DFT results

DFT (PBEsol) gives LiO2 (Immm, No. 71) an e-ph coupling constant of 0.609 and a mean free path of electrons at room temperature of 3.174 nm. r2SCAN meta-GGA predicts that NiPtB2 (Pmn2_1, No. 31) has an e-ph coupling constant of 0.502 and a mean free path of electrons at room temperature of 4.691 nm. r2SCAN meta-GGA gives InScLuMg (F-43m, No. 216) an e-ph coupling constant of 0.191 and a mean free path of electrons at room temperature of 8.265 nm. r2SCAN meta-GGA predicts that AlGa2PtLa (Imm2, No. 44) has an e-ph coupling constant of 0.521 and a mean free path of electrons at room temperature of 6.318 nm. DFT (PBEsol) predicts that ordered TaSi0.5Ge1.5 (Cm, No. 8) (on the lattice of Mo2SiGe3) has an e-ph coupling constant of 0.233 and a mean free path of electrons at room temperature of 16.42 nm. r2SCAN meta-GGA gives Ta2V4CN2 (C2) an e-ph coupling constant of 0.361 and a mean free path of electrons at room temperature of 4.836 nm. DFT (PBEsol) gives WTi (Fd-3m) an e-ph coupling constant of 0.866 and a mean free path of electrons at room temperature of 2.416 nm. r2SCAN meta-GGA predicts that ordered MoAs0.5P0.5 (Pmn2_1, No. 31) has an e-ph coupling constant of 0.462 and a mean free path of electrons at room temperature of 3.732 nm. r2SCAN meta-GGA gives Ti2ZrTaN4 (Pmm2, No. 25) an e-ph coupling constant of 0.579 and a mean free path of electrons at room temperature of 4.201 nm. r2SCAN meta-GGA gives Nb2B3 (Imm2, No. 44) (on the lattice of W2B3) an e-ph coupling constant of 0.564 and a mean free path of electrons at room temperature of 4.666 nm. DFT (PBEsol) predicts that MoPt2-type Ni2V has an e-ph coupling constant of 0.360 and a mean free path of electrons at room temperature of 5.672 nm. r2SCAN meta-GGA predicts that WV (Fd-3m, No. 227) (2 + 2 superlattice) has an e-ph coupling constant of 0.471 and a mean free path of electrons at room temperature of 7.705 nm.